Simulation summary

| Crystal | Case | Functional | Remark | Isotropic ²⁷Al hyperfine coupling a [MHz] | Axial ²⁷Al hyperfine coupling b (A∥ = a + 2b) [MHz] |
|---|---|---|---|---|---|
| AlN (aluminum nitride) | (Si_Al + Ti_Al) complex, charge -1, spin 3/2, about C1 symmetry, nucleus: Al with 4 N at 1.80 to 1.90 Å, 3.19 Å from the atom with the most spin | HSE06 | the isotropic part lacks core polarization | 14.8 | 0.79 |